Simulation summary

Na₂La₂Sb₂O [No. 139] / r2SCAN+rVV10 / net magnetic moment 0.00 μB per atom
KC₈Br [No. 65] / r2SCAN+rVV10 / net magnetic moment 0.00 μB per atom
Ba3AlO4Cl [I4/mcm] / r2SCAN / net magnetic moment 0.00 μB per atom
NaYCl₄ [No. 13] / PBE / net magnetic moment 0.00 μB per atom
Zn₂(NH₂)Cl₃ [No. 5] / r2SCAN / net magnetic moment 0.00 μB per atom
NaNdO₂ [No. 141] / r2SCAN (remark: 4f moments left out) / net magnetic moment 0.00 μB per atom
K4Fe(CN)5 [Cm] / r2SCAN (remark: the magnetic order is undecided) / net magnetic moment 0.20 μB per atom
MnVO(AsO₄) [No. 15] / r2SCAN / net magnetic moment 0.00 μB per atom
gadolinium dodecaboride [No. 225] / r2SCAN / net magnetic moment 0.00 μB per atom
Cu₄PtO₅ [No. 10] / r2SCAN / net magnetic moment 0.00 μB per atom
NpCoB₄ [No. 139] / r2SCAN / net magnetic moment 0.00 μB per atom
CoTiF₈ [No. 8] / r2SCAN+U / net magnetic moment 0.00 μB per atom
half-Heusler LiMgSb / HSE06 / net magnetic moment 0.00 μB per atom
GdIr₂ [No. 194] / PBE / net magnetic moment 2.34 μB per atom [lab value: GdIr2 (cubic Laves, Fd-3m): saturation moment per atom 2.28 μB]
Te₈IBr [No. 1] / optB86b-vdW / net magnetic moment 0.00 μB per atom
TiVO₄ [No. 13] / r2SCAN+U / net magnetic moment 0.17 μB per atom
BaNi₆C₂ [No. 227] / r2SCAN+rVV10 / net magnetic moment 0.00 μB per atom
MoSI [No. 216] / r2SCAN+rVV10 / net magnetic moment 0.00 μB per atom
YbNi2H6 [P6/mmm] / r2SCAN / net magnetic moment 0.00 μB per atom
Hg₂NiWO₆ [No. 146] / r2SCAN / net magnetic moment 0.10 μB per atom
Heusler Fe₂MnSi / PBE / net magnetic moment 0.00 μB per atom [lab value: saturation moment per atom 0.44 μB (L2_1)]
YMgS₂F [No. 129] / r2SCAN / net magnetic moment 0.00 μB per atom
CuNiF₄ [No. 14] / r2SCAN / net magnetic moment 0.00 μB per atom
HfCd [Pm-3m] / r2SCAN / net magnetic moment 0.00 μB per atom